Calculated properties

- bare TiN(100) surface, C atom (in C3H7O; bonded to H, O and 2 C) of the adsorbed product of the step Ti(OiPr)4 → Ti(OiPr)3* + OiPr*, coverage 0.86 × 10¹⁴ cm⁻²: r²SCAN on r²SCAN+rVV10 geometries (remark: not fully relaxed in its magnetic state; the product may have lower forms; the hole is probably overscreened in this small cell) C Bader charge (core-hole state, incl. hole charge) -0.48 e, increase in the adsorbate's Bader electron population with the core hole (an overestimate of the charge transfer) 0.63
- gaseous Se(OH), name: hydroxoselenium: binary-encounter-Bethe (BEB) theory on G0W0 levels//ωB97X-D3(BJ) (remark: not checked against measurements) electron-impact ionization rate constant (Maxwellian EEDF, Te = 2 eV) 2.9e-16 m³/s, electron-impact ionization rate constant (Maxwellian EEDF, Te = 3 eV) 2e-15 m³/s, electron-impact ionization rate constant (Maxwellian EEDF, Te = 5 eV) 1.1e-14 m³/s, electron-impact ionization rate constant (Maxwellian EEDF, Te = 10 eV) 4.9e-14 m³/s
- aqueous-phase Si–N bond cleavage by H2O in the silicon nitride model cluster Si(NH2)2(OH)-NHSiH3, pure water, 2 explicit water molecules added, via the associative pathway: ωB97M-V/SMD//B3LYP-D4 (remark: this method missed its lab check) relative Gibbs energy of TS4 (Si-N bond breaking, 25 °C, separated reactants set to zero) 34.9 kJ/mol, relative Gibbs energy of the post-reaction complex (25 °C, separated reactants as zero) -32.0 kJ/mol
- H-covered 4H-SiC(000-1) with one adatom bound to each topmost C, etch step (*Si)CH3 → *SiH + CH2(g) (CH2 leaving; once the site has reacted with 2 H2), lateral cell size: 0.98 nm²: r²SCAN+rVV10 (remark: may include the relief of strain in an etched pit; on the hexagonally stacked one of this polytype's two terraces) Si–H distance of the newly created bond at the product geometry 1.50 Å
- gaseous SnMe3(NMe2), name: (dimethylamido)trimethyltin: G0W0@ωB97X-D3(BJ)//ωB97X-D3(BJ) (remark: not checked against measurements) negative of the energy of occupied level 8 relative to vacuum, counted from the highest, degenerate levels grouped 14.5 eV, negative of the energy of occupied level 9 relative to vacuum, counted from the highest, degenerate levels grouped 14.8 eV, negative of the energy of occupied level 10 relative to vacuum, counted from the highest, degenerate levels grouped 15.1 eV, negative of the energy of occupied level 11 relative to vacuum, counted from the highest, degenerate levels grouped 16.1 eV, negative of the energy of occupied level 12 relative to vacuum, counted from the highest, degenerate levels grouped 19.7 eV, negative of the energy of occupied level 13 relative to vacuum, counted from the highest, degenerate levels grouped 21.9 eV
- reaction Rh(acac)(cod)* → Rh(cyclo[CH2CH2CHCHCH2CHCHCH])(acac)* + H* on Rh(211) precovered with 11.2 H per nm², 1.78 nm² cell, acac: acetylacetonate, cod: 1,5-cyclooctadiene: r²SCAN+rVV10//rev-vdW-DF2 (remark: the same calculation in rev-vdW-DF2 missed its lab check on clean surfaces' barriers; the clean surface was searched harder than the layer; the slab's lower magnetic state isn't used; it binds differently on the clean surface) change in transition-state energy from the clean surface, with both energies relative to the gas 1.83 eV
- F⁻-induced Zr–O bond scission in the ZrO2 model cluster Zr(OH)3-OZr(OH)3 in water, 1 further explicit water, 1 mol/L etchant, metal-first pathway (the new group binds the metal first): PBE0-D3(BJ)/SMD//B3LYP-D4 (remark: this method missed its lab check; includes the metal's uptake of water; the metal may hold too few waters; with so few waters the separated reactants lie too high, so the etchant seems too reactive; forms with a further bridge, which can be much lower, were left out) relative Gibbs energy of the post-reaction complex (25 °C, separated reactants as zero) -35.6 kJ/mol
- ferroelectric orthorhombic hafnia, pair made of a Sc-for-Hf substitution and a Si-for-Hf substitution (ScHf–SiHf), charge -2, spin 1/2, about C1 symmetry, nucleus: O with 1 Si at 1.69 Å, 1 Sc at 2.13 Å and 1 Hf at 2.17 Å, 1.69 Å from the atom with the most spin: HSE06 hybrid DFT (remark: the electron may be partly the host's own) principal component of A(¹⁷O) with the smallest absolute value -38.3 MHz, ¹⁷O HFC principal value Aii (second largest in magnitude) -39.2 MHz, ¹⁷O principal hyperfine coupling constant (largest in magnitude) -64.9 MHz, core correction A1c to the ¹⁷O Fermi-contact hyperfine coupling 6.02 MHz